First-principles data

CsCdAlP2 [C2/m]; PBEsol (remark: doubtful); hole mass (harmonic mean over directions): 0.680 m_e
Ca$_{2}$Sn$_{4}$Se$_{3}$S$_{3}$ [P2/m]; r2SCAN; mean electron effective mass: 0.22 electron masses
Ba5Bi2OTe [P4/mmm]; PBEsol; volume: 37.9 Å³ per atom
Ba$_{2}$Lu$_{2}$O$_{5}$ [Ima2], +0.75% biaxial strain in the (100) plane; r2SCAN; lattice constant a: 16.47 Å; lattice constant b: 6.371 Å; lattice constant c: 6.187 Å; density: 7.211 g/cm³; mean distance to the nearest neighbour: 2.260 Å; shortest distance from Ba to its first shell of neighbours: 2.660 Å